HgZnSTe [P3m1] / PBE0 / calculated band-gap energy: 1.07 eV
HfTiSe2Te2 [P3m1] / DFT-HSE06 / calculated band-gap energy: 0.00 eV